Calculated properties

At the HSE level, substitutional nitrogen on the oxygen site adjacent to the lanthanum vacancy in A-type lanthanum sesquioxide shows a transition level above valence band (+2/+1) of 2.44 eV, a transition level below conduction band (+2/+1) of 2.87 eV, a transition level above valence band (-3/-4) of 3.05 eV and a transition level below conduction band (-3/-4) of 2.25 eV.
At the r²SCAN+rVV10 with HSE06 band edges level, interstitial magnesium in molybdenite (moly disulfide) (P6_3/mmc) (remark: further charges may be stable) shows a transition level above valence band (+2/+1) of 1.17 eV, a transition level below conduction band (+2/+1) of 0.30 eV, a transition level above valence band (+1/0) of 1.38 eV and a transition level below conduction band (+1/0) of 0.09 eV.
According to DD-RSH-CAM, the copper vacancy in CuAl3As2Se2 (P-4m2) has a transition level above valence band (0/-1) of 0.14 eV and a transition level below conduction band (0/-1) of 2.30 eV.
According to r²SCAN+rVV10 with HSE06 band edges, substitutional chromium on the magnesium site in ordered MgTe0.5Se0.5 (Cm) (Wyckoff position 2a (0.23, 0, 0.74)) has a transition level above valence band (+1/0) of 0.79 eV, a transition level below conduction band (+1/0) of 2.22 eV, a transition level above valence band (0/-1) of 2.09 eV and a transition level below conduction band (0/-1) of 0.92 eV.
According to HSE, As on Cu's site in KCu4AsS4 (P21) (site 2a at 0.42 0.12 0.87) has a transition level above valence band (+2/+1) of 0.19 eV, a transition level below conduction band (+2/+1) of 2.06 eV, a transition level above valence band (+1/0) of 0.89 eV, a transition level below conduction band (+1/0) of 1.36 eV, a transition level above valence band (0/-1) of 1.40 eV and a transition level below conduction band (0/-1) of 0.85 eV.
At the DD-RSH-CAM level, the oxygen vacancy in Li5AlO4 (pentalithium aluminate) (Pbca) (Wyckoff position 8c at (0.23, 0.24, 0.75)) (remark: further charges may be stable) shows a transition level above valence band (+2/+1) of 4.34 eV, a transition level below conduction band (+2/+1) of 4.78 eV, a transition level above valence band (+1/0) of 5.38 eV and a transition level below conduction band (+1/0) of 3.74 eV.
At the HSE level, an oxygen interstitial in karrooite (magnesium dititanate) shows a transition level above valence band (+3/+2) of 0.49 eV, a transition level below conduction band (+3/+2) of 4.00 eV, a transition level above valence band (+2/+1) of 1.07 eV, a transition level below conduction band (+2/+1) of 3.41 eV, a transition level above valence band (+1/0) of 1.29 eV and a transition level below conduction band (+1/0) of 3.19 eV.
At the DD-RSH-CAM level, the nitrogen vacancy in α-gallium mononitride (remark: further charges may be stable) shows a transition level above valence band (+3/+1) of 0.89 eV, a transition level below conduction band (+3/+1) of 2.74 eV, a transition level above valence band (+1/0) of 3.58 eV and a transition level below conduction band (+1/0) of 0.05 eV.